When the (11-20) surface of ScAgSn in P-6m2 (9.3 Å film) is calculated with SCAN, the density of states within about 0.2 eV of the Fermi level is 0.736 states/eV per atom.
We ran PBEsol+D3(BJ) on a neutral missing gold atom (next to 3 As) in Sr$_2$Au$_2$PAs in P$\bar{6}$m2, no. 187 (24-atom cell, from the pure elements) (remark: doubtful: it includes the strain energy of another functional's geometry) and found that its defect formation energy is 1.07 eV.